{"formula": "interstitial hydrogen in low-density amorphous InGaZnO4 (4.75 g/cm³)", "case": "sample #6, 168 atoms", "xc": "DFT-r2SCAN", "remark": "a learned potential made the glass; not checked against measurements; the RPA puts such levels lower in energy", "transition level below conduction band (+1/-1, between each charge's most stable site, counting only the hydride at -1) [eV]": -0.67, "transition level below conduction band (+1/-1, between each charge's most stable site) [eV]": -0.36}